DFT results

SnGe2 (Cmcm, no. 63)
functional: DFT-r2SCAN
net magnetization: 0.00 μB per atom

Na2Ca2MgCo2Si2 (I4mm, no. 107)
functional: r2SCAN+rVV10
net magnetization: 0.00 μB per atom

LaNiRu (Imma, no. 74)
functional: DFT-r2SCAN
remark: the magnetic order is undecided
net magnetization: 0.05 μB per atom

Be3Nb2N4 (P63/mmc, no. 194)
functional: DFT-r2SCAN
net magnetization: 0.00 μB per atom

Y2Co3NiSi4 (P-4m2, no. 115)
functional: DFT-r2SCAN
remark: the magnetic order is undecided
net magnetization: 0.13 μB per atom

Zr8Ge8Sb2AsTe5 (Cmm2, no. 35)
functional: DFT-PBEsol
net magnetization: 0.00 μB per atom

Bi20Se3 (R-3m, no. 166)
functional: r2SCAN+D4
net magnetization: 0.00 μB per atom

V14Mo14O76Te (P1, no. 1)
functional: r2SCAN+rVV10
remark: the magnetic order is undecided
net magnetization: 0.04 μB per atom

PtTe4 (P2/m)
functional: r2SCAN+rVV10
net magnetization: 0.00 μB per atom

V12O19 (P2, no. 3)
functional: DFT-r2SCAN
net magnetization: 0.30 μB per atom

GeSi2O6 (C2, no. 5)
functional: DFT-HSE06
net magnetization: 0.00 μB per atom

Cu2MoO4 (Fddd, no. 70)
functional: DFT-r2SCAN
net magnetization: 0.00 μB per atom